First-principles data

| compound | system | functional | remark | Et − Ev (+2/+1), a-La2O3 [eV] | conduction band minimum of amorphous La2O3 minus the (+2/+1) charge transition level [eV] | Et − Ev (+2/+1), a-HfO2 [eV] | conduction band minimum of amorphous HfO2 minus the (+2/+1) charge transition level [eV] |
|---|---|---|---|---|---|---|---|
| an O vacancy near the interface of amorphous La2O3 on amorphous HfO2 | 2.3 Å into the amorphous La2O3 from interface 1, at a site bonded to 4 La | HSE06 | one site in one model; a metastable level; the glass itself may hold the carrier; includes a wider rearrangement of the stack; a lower structure may be missing; this method missed its lab check | 3.84 | 0.88 | 4.53 | 1.02 |